DFT results

With LAK on r2SCAN geometries, we obtain for an O atom (of a hydroxyl; neighbours Zn at 1.98 Å (which has 4 O), In at 2.16 Å (5 O); H at 0.983 Å; 0.98 Å from the defect) at interstitial H (charge -1; as a hydroxyl; nearest metals In at 2.5 Å, Zn at 2.5 Å, In at 2.9 Å, Zn at 3.0 Å and In at 3.2 Å) in amorphous 2:2:1 indium-gallium-zinc oxide (remark: such values missed their lab check; a learned potential made the glass; metals trap two of the electrons, and in HSE06 such forms are almost never as stable as charge +1; includes a lasting rearrangement of the glass) a ¹⁷O C_Q of 5.35 MHz and a η_Q of 0.85.

Calculations on an O atom (bonded to 2 Ga and 1 Zn at 1.82 to 2.08 Å) in amorphous 1:3:2 indium-gallium-zinc oxide (defect-free, quenched sample 1) with r²SCAN (remark: such values missed their lab check; a learned potential made the glass) yield a ¹⁷O C_Q of 4.62 MHz and a η_Q of 0.30.

Calculations on an O atom (bonded to 1 In and 2 Ga at 1.90 to 2.08 Å) in InGaZnO4 (amorphous, quench rate = 270 K/ps) (defect-free, quenched sample 4) with r²SCAN (remark: such values missed their lab check; a learned potential made the glass) yield a ¹⁷O C_Q of 5.07 MHz and a η_Q of 0.26.

With r²SCAN, we obtain for an O atom (bonded to 4 In; 3.14 Å from the defect) at an O vacancy holding two H (charge 0; as two H on metals; the missing O was bonded to 4 In; nearest metals In at 2.1 Å, In at 2.2 Å, In at 2.3 Å, In at 2.3 Å and In at 3.4 Å) in amorphous 10:1:1 indium-gallium-zinc oxide (remark: such values missed their lab check; a learned potential made the glass) a ¹⁷O C_Q of -1.72 MHz and a η_Q of 0.27.

Calculations on an O atom (bonded to 1 Ga and 3 Zn; 2.84 Å from the defect) at an O vacancy (charge +2; the missing O was bonded to 2 In and 1 Zn; nearest metals In at 2.3 Å, In at 2.4 Å, Zn at 2.8 Å, In at 2.8 Å and In at 3.1 Å) in amorphous 2:1:2 indium-gallium-zinc oxide with HSE06 on r2SCAN geometries (remark: such values missed their lab check; a learned potential made the glass) yield a ¹⁷O C_Q of -2.92 MHz.

Calculations on an O atom (bonded to 3 In at 2.05 to 2.09 Å) (the higher in coupling of 2 such) in amorphous In2O3 (defect-free, quenched sample 2) with LAK on r2SCAN geometries (remark: such values missed their lab check; a learned potential made the glass) yield a ¹⁷O C_Q of 5.43 MHz.

With r2SCAN with semicore states, we obtain for an O atom (bonded to 3 Ga at 1.90 to 1.91 Å) in amorphous 2:3:1 indium-gallium-zinc oxide (defect-free, quenched sample 1) (remark: such values missed their lab check; a learned potential made the glass) a ¹⁷O C_Q of 6.25 MHz.

With HSE06 on r2SCAN geometries, we obtain for an O atom (bonded to 2 In and 1 Ga; 2.62 Å from the defect) at an O vacancy (charge +2; the missing O was bonded to 1 In and 2 Ga; nearest metals Ga at 2.0 Å, In at 2.1 Å, Ga at 2.3 Å, Zn at 2.7 Å and In at 3.4 Å) in amorphous In-Ga-Zn oxide (In:Ga:Zn = 3:1:1) (remark: such values missed their lab check; a learned potential made the glass) a ¹⁷O C_Q of 4.53 MHz.

Calculations on an O atom (bonded to 1 Ga and 3 Zn; 3.62 Å from the defect) at interstitial H (charge -1; as H on metal; nearest metals Zn at 1.6 Å, Zn at 1.7 Å, Zn at 2.7 Å, Zn at 3.0 Å and Zn at 3.0 Å) in amorphous 1:3:6 indium-gallium-zinc oxide with r²SCAN (remark: such values missed their lab check; a learned potential made the glass; usually not the lowest form at this charge) yield a ¹⁷O C_Q of -3.17 MHz and a η_Q of 0.56.

Calculations on an O atom (bonded to 2 In and 2 Ga; 3.68 Å from the defect) at interstitial H (charge +1; as a hydroxyl; nearest metals Ga at 2.4 Å, Ga at 2.5 Å, In at 2.5 Å, In at 2.6 Å and Ga at 3.1 Å) in amorphous In-Ga oxide (In:Ga = 1:1) with LAK on r2SCAN geometries (remark: such values missed their lab check; a learned potential made the glass; the sign means little, as η is near 1) yield a ¹⁷O C_Q of 2.35 MHz.

Calculations on an O atom (bonded to 2 In and 1 Zn; to 2 In, 1 Ga and 1 Zn without the defect; 1.78 Å from the defect) at an O vacancy (charge +2; the missing O was bonded to 2 In and 2 Zn; nearest metals Zn at 1.9 Å, In at 2.2 Å, In at 2.3 Å, Zn at 2.6 Å and Ga at 3.2 Å) in amorphous 5:1:6 indium-gallium-zinc oxide with LAK on r2SCAN geometries (remark: such values missed their lab check; a learned potential made the glass) yield a ¹⁷O C_Q of 4.88 MHz.

With r²SCAN, we obtain for an O atom (bonded to 2 In and 2 Zn; 3.10 Å from the defect) at an O vacancy holding one H (charge -1; as H on metal; the missing O was bonded to 1 In, 1 Ga and 1 Zn; nearest metals In at 2.0 Å, Zn at 2.1 Å, Ga at 2.6 Å, Ga at 3.2 Å and Zn at 3.5 Å) in amorphous In-Ga-Zn oxide (In:Ga:Zn = 1:2:1) (remark: such values missed their lab check; a learned potential made the glass; metals trap two of the electrons, and in HSE06 such forms are almost never as stable as charge +1; includes a lasting rearrangement of the glass) a ¹⁷O C_Q of 1.66 MHz and a η_Q of 0.66.

Calculations on an O atom (bonded to 3 In and 1 Zn; 2.89 Å from the defect) at an O vacancy holding one H (charge -1; as H on metal; the missing O was bonded to 3 In; nearest metals In at 1.5 Å, In at 2.1 Å, In at 2.4 Å, Zn at 2.4 Å and In at 3.6 Å) in amorphous In-Zn oxide (In:Zn = 2:1) with HSE06 on r2SCAN geometries (remark: such values missed their lab check; a learned potential made the glass; it may ionize in a larger cell; metals trap two of the electrons, and in HSE06 such forms are almost never as stable as charge +1; includes a lasting rearrangement of the glass) yield a ¹⁷O C_Q of 2.97 MHz.

With LAK on r2SCAN geometries, we obtain for an O atom (bonded to 4 In; 3.49 Å from the defect) at interstitial H (charge -1; as H on metal; nearest metals Zn at 1.6 Å, In at 1.9 Å, In at 2.9 Å, Zn at 3.1 Å and In at 3.5 Å) in amorphous In-Zn oxide (In:Zn = 5:1) (remark: such values missed their lab check; a learned potential made the glass; usually not the lowest form at this charge) a ¹⁷O C_Q of 1.31 MHz.

Calculations on an O atom (bonded to 3 Ga; 3.07 Å from the defect) at interstitial H (charge -1; as H on metal; nearest metals Ga at 1.5 Å, Ga at 2.9 Å, Ga at 2.9 Å, Ga at 3.0 Å and Ga at 3.3 Å) in amorphous Ga2O3 with r²SCAN (remark: such values missed their lab check; a learned potential made the glass; usually not the lowest form at this charge) yield a ¹⁷O C_Q of 4.06 MHz and a η_Q of 0.52.

With HSE06 on r2SCAN geometries, we obtain for an O atom (bonded to 2 In and 1 Ga; 2.81 Å from the defect) at an O vacancy (charge +2; the missing O was bonded to 3 In and 1 Zn; nearest metals In at 2.2 Å, In at 2.2 Å, In at 2.4 Å, Zn at 2.9 Å and In at 3.6 Å) in amorphous 2:1:1 indium-gallium-zinc oxide (remark: such values missed their lab check; a learned potential made the glass; includes a lasting rearrangement of the glass) a ¹⁷O C_Q of 4.46 MHz.

With LAK on r2SCAN geometries, we obtain for an O atom (bonded to 1 Ga and 3 Zn; 3.68 Å from the defect) at interstitial H (charge -1; as a hydroxyl; nearest metals Zn at 2.4 Å, Zn at 2.4 Å, Zn at 2.4 Å, Ga at 2.9 Å and Zn at 2.9 Å) in non-crystalline Ga-Zn oxide of metal composition Ga:Zn = 1:5 (remark: such values missed their lab check; a learned potential made the glass; metals trap two of the electrons, and in HSE06 such forms are almost never as stable as charge +1) a ¹⁷O C_Q of 3.20 MHz.

Calculations on an O atom (bonded to 3 In; 3.12 Å from the defect) at interstitial H (charge -1; as H on metal; nearest metals In at 1.8 Å, In at 2.0 Å, Ga at 2.8 Å, Zn at 3.3 Å and Zn at 3.4 Å) in amorphous In-Ga-Zn oxide (In:Ga:Zn = 4:2:3) with LAK on r2SCAN geometries (remark: such values missed their lab check; a learned potential made the glass; usually not the lowest form at this charge; includes a lasting rearrangement of the glass) yield a ¹⁷O C_Q of -3.05 MHz.

With r²SCAN, we obtain for an O atom (bonded to 3 In and 1 Zn; 3.28 Å from the defect) at an O vacancy (charge 0; the missing O was bonded to 1 Ga and 2 Zn; nearest metals Ga at 1.6 Å, Zn at 1.7 Å, Zn at 1.8 Å, In at 3.0 Å and Ga at 3.4 Å) in amorphous 5:1:3 indium-gallium-zinc oxide (remark: such values missed their lab check; a learned potential made the glass) a ¹⁷O C_Q of 2.59 MHz and a η_Q of 0.73.

With HSE06 on r2SCAN geometries, we obtain for an O atom (bonded to 2 In and 2 Zn at 1.91 to 2.28 Å) in non-crystalline In-Zn oxide of metal composition In:Zn = 1:1 (defect-free, quenched sample 2) (remark: such values missed their lab check; a learned potential made the glass) a ¹⁷O C_Q of -2.74 MHz.

Calculations on an O atom (bonded to 2 In and 2 Ga; 2.65 Å from the defect) at an O vacancy (charge +2; the missing O was bonded to 2 In and 1 Ga; nearest metals Ga at 1.8 Å, In at 2.5 Å, In at 2.6 Å, In at 2.9 Å and In at 3.4 Å) in non-crystalline In-Ga oxide of metal composition In:Ga = 2:1 with LAK on r2SCAN geometries (remark: such values missed their lab check; a learned potential made the glass; includes a lasting rearrangement of the glass) yield a ¹⁷O C_Q of 3.89 MHz.

With r2SCAN with semicore states, we obtain for an O atom (bonded to 2 In and 2 Zn at 2.01 to 2.23 Å) (the lower in coupling of 2 such) in amorphous 2:1:3 indium-gallium-zinc oxide (defect-free, quenched sample 2) (remark: such values missed their lab check; a learned potential made the glass) a ¹⁷O C_Q of 2.66 MHz.

Calculations on an O atom (neighbours Ga at 1.85 Å (which has 4 O), Zn at 1.99 Å (4 O), Zn at 2.06 Å (4 O), Zn at 2.40 Å (4 O); 2.82 Å from the defect) at an O vacancy (charge 0; the missing O was bonded to 2 Ga and 1 Zn; nearest metals Ga at 1.4 Å, Ga at 1.6 Å, Zn at 1.7 Å, Ga at 3.1 Å and Ga at 3.5 Å) in amorphous 1:1:4 indium-gallium-zinc oxide with HSE06 on r2SCAN geometries (remark: such values missed their lab check; a learned potential made the glass) yield a ¹⁷O C_Q of -3.48 MHz and a η_Q of 0.85.

With LAK on r2SCAN geometries, we obtain for an O atom (bonded to 2 In and 1 Ga; 3.13 Å from the defect) at an O vacancy holding one H (charge +1; as H on metal; the missing O was bonded to 1 In and 3 Zn; nearest metals Zn at 2.0 Å, In at 2.1 Å, Zn at 2.4 Å, Zn at 2.5 Å and Zn at 3.4 Å) in amorphous 3:1:2 indium-gallium-zinc oxide (remark: such values missed their lab check; a learned potential made the glass) a ¹⁷O C_Q of 4.90 MHz.